Calculated properties

[LDA] ThCr2Si2-type Pd2LaAs2(100) surface, 10.6 Å film: average nearest-neighbour interatomic distance = 2.582 Å, film thickness (nucleus to nucleus) = 8.935 Å, shortest interatomic distance d_min = 2.423 Å
[PBEsol] CrP, film with its surfaces parallel to the (001) planes, about 9 Å thick, with As for the outermost P: work function φ = 4.89 eV
[r2SCAN] MgAl2TiO6 [P-3m1], neutral Mg vacancy, 40-atom cell: avg. 1NN radial relaxation around the defect (+ outward, − inward) = 0.164 Å, max. displacement of host atoms = 0.166 Å
[PBEsol] BiPbP12 [P-1] (remark: doubtful: the cell and its end members may not have kept one structure): ΔH_mix relative to BiP6 (C2/m) and PbP6 (C2/m) = 1.105 meV per atom
[PBEsol] ScMg4RbAs4 [P2/m, monoclinic], Sc_{Mg}[0] (7-fold site), 30-atom cell: avg. 1NN radial relaxation around the defect (+ outward, − inward) = 0.013 Å, max. displacement of host atoms = 0.175 Å
[PBE] AgCo(11-20) surface [P-6m2, hexagonal], 8.1 Å film: work function φ = 4.18 eV
[HSE06@PBE] InGaAlAs3 [Imm2], (010) surface, 10.4 Å film: theoretical bandgap energy = 1.42 eV
[LDA] AlInO3 [R3m, rhombohedral], N_{O} (site 1 of 3), 8.33% N: total spin magnetic moment of the cell = 1 μB, largest local magnetic moment (spin contribution) = 0.584 μB
[r2SCAN] delta-MoN [P63mc]: unit cell dimension a = 5.735 Å, c-axis lattice parameter = 5.642 Å [observed: a = 5.725, c = 5.608 Å (hexagonal, superstructure cell with doubled axes)]
[PBE] HfTi [C2/m]: theoretical bandgap energy = 0.00 eV
[HSE06] Hf2ZrTiS8, sheet: theoretical bandgap energy = 1.66 eV
[PBEsol] ordered NbAs0.5P0.5 [Imm2, orthorhombic]: lowest ω_opt(Γ) (< 0 if imaginary) = 159.9 cm^-1
[LDA] wurtzite MgTe [P63mc, hexagonal], Sb_{Te}, 1 in 18: total spin magnetic moment of the cell = 1 μB, largest local magnetic moment (spin contribution) = 0.470 μB
[PBE] Mo5As4(110) surface [I4/m, tetragonal], 13.5 Å film: electronic DOS in a window of about ±0.2 eV centered on the Fermi energy = 0.566 states/eV per atom
[PBE] Ga3Ti5 [P63/mcm, hexagonal]: electronic DOS in a window of about ±0.4 eV centered on the Fermi energy = 0.956 states/eV per atom
[PBE+D3(BJ)] P2Se3 [C2/m]: unit cell dimension a = 13.06 Å, b = 3.578 Å, c-axis lattice parameter = 9.030 Å, theoretical density = 4.715 g/cm3, average nearest-neighbour interatomic distance = 2.378 Å, cell angle beta (conventional cell) = 93.85 deg
[PBE] Mg6Se2STe3 [P-62m, hexagonal]: bulk modulus B = 54 GPa
[PBE0@PBE] ordered Sn0.5Ge0.5S [Pmc21, orthorhombic], 2D sheet, 2 layers (remark: doubtful): E_vac − E_VBM = 5.48 eV
[PBEsol] CuNiCo(11-20) surface [P3m1, trigonal], 3.7 Å film: net magnetization = 0.86 μ_B/atom
[LDA] C15 Co2Zr [Fd-3m, cubic], Nb_{Zr}, 25% Nb: electronic DOS in a window of about ±0.4 eV centered on the Fermi energy = 1.321 states/eV per atom
[PBEsol] Bi2O2Se(101) surface [I4/mmm, tetragonal], 11.1 Å film: conduction band minimum below the vacuum level = 3.28 eV
[PBE+D3(BJ)] ReMoS4 [Cm, monoclinic], 2D sheet, 3 layers: work function φ = 4.41 eV
[PBE] AlGaPSb [P3m1, trigonal]: average volume per atom = 25.4 Å³ per atom
[PBE+D3(BJ)] Sn2CGe [R3m, rhombohedral] (remark: doubtful: it includes the strain energy of another functional's geometry): E_f = 0.63 eV atom⁻¹